Simulation summary

According to r2SCAN, Bi3LuO6 in R-3, #148 (remark: without LO-TO splitting) has a top optical phonon of 628 cm-1.
According to r2SCAN+rVV10, 1T-SiTe2 (remark: without LO-TO splitting) has a top optical phonon of 327 cm-1.
At the r2SCAN level, K3S8Sc3Sn in R-3m, #166 (remark: without LO-TO splitting) shows a top optical phonon of 342 cm-1.
According to r2SCAN, AgAlS4Sb in Imma, #74 (remark: has imaginary modes; without LO-TO splitting) has a top optical phonon of 377 cm-1.
According to r2SCAN, B3KO9Sr4 in Ama2, #40 (remark: without LO-TO splitting) has a top optical phonon of 1286 cm-1.
According to r2SCAN, CFLaN2 in Cmcm, #63 (remark: without LO-TO splitting) has a top optical phonon of 2085 cm-1.
According to r2SCAN+rVV10, C2H9NO6P2 in P-1 (remark: has imaginary modes; without LO-TO splitting) has a top optical phonon of 3413 cm-1.
At the r2SCAN+U level, As2Ba2CoO8 in P-1, #2 (remark: without LO-TO splitting) shows a top optical phonon of 851 cm-1.
According to r2SCAN, TlCuZrS3 in Cmcm (remark: without LO-TO splitting) has a top optical phonon of 341 cm-1.
At the r2SCAN+rVV10 level, Cu2HgI4 in P-42m, #111 (remark: without LO-TO splitting) shows a top optical phonon of 143 cm-1.
According to r2SCAN, CaF6Pd in P-31c, #163 (remark: without LO-TO splitting) has a top optical phonon of 658 cm-1.
At the r2SCAN+rVV10 level, Cs3S3Sb in P2_13, #198 (remark: without LO-TO splitting) shows a top optical phonon of 341 cm-1.
At the r2SCAN+rVV10 level, BaS3 in P-421m (remark: without LO-TO splitting) shows a top optical phonon of 468 cm-1.
According to r2SCAN+rVV10, BO3Sb in Cc, #9 (remark: without LO-TO splitting) has a top optical phonon of 1250 cm-1.
At the r2SCAN level, Ca2SnS3 in P-3m1 (remark: without LO-TO splitting) shows a top optical phonon of 302 cm-1.
According to r2SCAN+rVV10, Cs2DyCl5 in Pnma (remark: has imaginary modes; without LO-TO splitting) has a top optical phonon of 300 cm-1.
At the r2SCAN+rVV10 level, RbTlSiS3 in C2/m (remark: without LO-TO splitting) shows a top optical phonon of 574 cm-1.
According to r2SCAN, B3Ba3InO9 in R-3, #148 (remark: without LO-TO splitting) has a top optical phonon of 1277 cm-1.
According to r2SCAN+rVV10, BaCl6Ru in C2/c, #15 (remark: without LO-TO splitting) has a top optical phonon of 345 cm-1.
According to r2SCAN, Ca3Li4N6Si2 in C2/m, #12 (remark: without LO-TO splitting) has a top optical phonon of 894 cm-1.
According to r2SCAN+U, F4GeV in Pmn2_1, #31 (remark: has imaginary modes; without LO-TO splitting) has a top optical phonon of 500 cm-1.
At the r2SCAN level, AgBi3O6 in P2/m, #10 (remark: has imaginary modes; without LO-TO splitting) shows a top optical phonon of 576 cm-1.
At the r2SCAN level, C54 TiSi2 in Fddd (remark: without LO-TO splitting) shows a top optical phonon of 443 cm-1.
According to r2SCAN, AlFO3Sr2 in P4/nmm, #129 (remark: without LO-TO splitting) has a top optical phonon of 715 cm-1.
According to r2SCAN, O13P3RhSi2 in P321, #150 (remark: without LO-TO splitting) has a top optical phonon of 1275 cm-1.
According to r2SCAN, HLa2LiO3 in Immm, #71 (remark: without LO-TO splitting) has a top optical phonon of 1349 cm-1.
At the r2SCAN level, BiCuS in P1, #1 (remark: without LO-TO splitting) shows a top optical phonon of 315 cm-1.
According to r2SCAN+rVV10, ClO3Re in P2_1/c, #14 (remark: without LO-TO splitting) has a top optical phonon of 1045 cm-1.
At the r2SCAN level, K3Tb(PO4)2 in P21/m (remark: without LO-TO splitting) shows a top optical phonon of 1108 cm-1.
At the r2SCAN+rVV10 level, Cs2Hg3I8 in Cm, #8 (remark: without LO-TO splitting) shows a top optical phonon of 158 cm-1.
At the r2SCAN+rVV10 level, alpha-NaOH in Cmcm (remark: has imaginary modes; without LO-TO splitting) shows a top optical phonon of 3790 cm-1.
At the r2SCAN level, C2HfZr in P4/mmm, #123 (remark: without LO-TO splitting) shows a top optical phonon of 568 cm-1.